When Zn2HgBiI3 [Pm] is calculated with rSCAN (remark: doubtful: it includes the strain energy of another functional's geometry), the energy of mixing from Hg3BiI3 and Zn3BiI3 in the Pm structure is -5.467 meV/atom.